Calculated properties

Ti3Zn2NiInAl2 [Amm2] by GGA-PBEsol => mean density of states in a window of roughly ±0.2 eV centred on EF 0.729 states/eV per atom, Voigt–Reuss–Hill shear modulus 69.47 GPa, Hill Young's modulus EH 175.9 GPa, ν (Hill average) 0.266, longitudinal sound velocity vl (polycrystalline) 5.973 km s⁻¹, transverse wave speed cT in a polycrystalline solid 3.374 km s⁻¹
IrNi₅ [Cmmm, no. 65], (010) plane strained biaxially by -2.25% by HSE (remark: doubtful: the cell isn't fully relaxed) => mean density of states in a window of roughly ±0.2 eV centred on EF 0.248 states/eV per atom, spin polarization P close to the Fermi level -3.55 %, largest single-site spin moment (m_max) 1.033 μ_B, strain energy Es 8.652 meV per atom, mean in-plane stress (negative in compression) -4.573 GPa
BiTeSe [C2/m], on the lattice of SbTeSe by GGA-PBEsol => mean density of states in a window of roughly ±0.2 eV centred on EF 0.578 states/eV per atom
ZrNi₂Cu [I4/mmm, no. 139] by LDA => mean density of states in a window of roughly ±0.2 eV centred on EF 0.400 states/eV per atom, mean magnitude of the group velocity on the Fermi surface 4.542 10⁵ m/s